Computed values

monoclinic ZrO₂ (P2₁/c, no. 14), nearest-neighbor Ga_Zr–V_O pair, charge -2, spin 1/2, on the O site with 3 Zr at a mean 2.09 Å, about C1 symmetry, nucleus: Zr with 7 O at 2.09 to 2.27 Å, 3.36 Å from the atom with the most spin / r2SCAN on HSE06 geometries (remark: hardly checked against measurements for such a metal; much of the isotropic part may be the PAW potential's error; the isotropic part is numerically unsure by about 3 MHz; the orbital term is left out, and may be large; the isotropic part lacks core polarization; in a test radical the isotropic part was over 25% off the all-electron value) / ⁹¹Zr isotropic hyperfine coupling constant 15.7 MHz
HfZrO4 (Pc), Sr on Hf's site next to a vacancy of O, polar orthorhombic phase, Hf and Zr in alternate (001) planes, charge -1, spin 1/2, on the O site with 2 Hf and 1 Zr at a mean 2.11 Å, about C1 symmetry, nucleus: Zr with 6 O at 2.03 to 2.24 Å, with the most spin / r2SCAN on HSE06 geometries (remark: the isotropic part is numerically unsure by about 3 MHz; the isotropic part lacks core polarization; in a test radical the isotropic part was over 25% off the all-electron value) / ⁹¹Zr isotropic hyperfine coupling constant -102 MHz
zircon (ZrSiO₄), nearest-neighbor F_O–V_Si pair, charge 0, spin 1/2, about Cs symmetry, nucleus: Zr with 8 O at 2.14 to 2.20 Å, 2.16 Å from the atom with the most spin / DD-PBE0 on HSE06 geometries (remark: the isotropic part is numerically unsure by about 3 MHz; the isotropic part lacks core polarization) / ⁹¹Zr isotropic hyperfine coupling constant 3.94 MHz
wurtzite AlN (P63mc), Zr on Al's site, charge 0, spin 1/2, about Cs symmetry, nucleus: Zr with 5 N at 2.06 to 2.74 Å, part of the defect and with the most spin / r2SCAN on HSE06 geometries (remark: hardly checked against measurements for such a metal; much of the isotropic part may be the PAW potential's error; the isotropic part is numerically unsure by about 3 MHz; the orbital term is left out, and may be large; the isotropic part lacks core polarization; in a test radical the isotropic part was over 25% off the all-electron value) / ⁹¹Zr isotropic hyperfine coupling constant 73.6 MHz